At the r²SCAN level, the (10-10) surface of ScNb2B6 (P6/mmm) (13.9 Å film) shows a specific surface energy of 3.61 J/m².